Computed values

1. ordered Ge0.5Si0.5O2 (Cc, No. 9): DFT-PBEsol ΔE relative to the Cm ordered structure (75% unlike pairs) -3.680 meV per atom